Computed values

CaLaCrVO6 in Pc | r2SCAN+U | cell volume per atom 11.3 Å³/atom